Simulation summary

Crystal, Symmetry, System, Functional, Remark, Result
monoclinic BaIn3Bi2(110), C2/m, film 10.6 angstroms in thickness, HSE12s, doubtful: it includes the strain energy of another functional's geometry, surface energy 0.34 J/m²
monoclinic IrNi5, C2/m, "V(Ni)^{0} center (site 2 of 3), 36-atom supercell", DFT-PBEsol, -, density of states within about 0.4 eV of the Fermi level 1.595 states/eV per atom; spin polarisation near the Fermi level -26.90 %; net spin moment of the cell 18.04 μB; largest spin moment on one atom 0.657 μB
tetragonal Ba2Ti5O9, P4/mmm, "V(Ti)^{0} center (6-fold site), 32-atom supercell", MS-PBEl, -, density of states within about 0.4 eV of the Fermi level 0.295 states/eV per atom
HfFe6Ga6, Immm, "neutral Ga vacancy (site 3 of 3), 26-atom cell, from the pure elements", DFT-HSE06, doubtful: it includes the strain energy of another functional's geometry, defect formation energy 2.47 eV
ScZr4Cu, P4/mmm, -, DFT-PBEsol, -, energy of formation -0.05 eV per atom
tetragonal Ag9Al2Sn, P4/mmm, "Ga(Al) center, 1 in every 4 substituted", DFT-HSE06, doubtful: it includes the strain energy of another functional's geometry, substitution energy 0.17 eV
rhombohedral Pd3S2(10-11), R32, film 17.5 angstroms in thickness, DFT-r2SCAN, -, surface energy 0.61 J/m²
hexagonal ZrPdAg(11-20), P6_3/mmc, film 9.4 angstroms in thickness, DFT (LDA), -, work function 4.08 eV